Computed values

compound  system  method  remark  molecular E$_{ads}$, negative for exothermic adsorption [eV]
amorphous Si$_{3}$N$_{4}$ with 4.3×10¹⁴ cm⁻² NH$_{2}$ and 4.3×10¹⁴ cm⁻² NH  RuO4 adsorbed on a full inhibitor layer of butyltrihydroxysilane (bound by Si(nBu)(OH)3 + NH2* → SiC4H11O3* + NH3; 3.4 per nm²), A = 1.16 nm² per cell  r2SCAN+rVV10  not checked against measurements; one patch of a glass that a learned potential made; the slab has a lower form  -0.44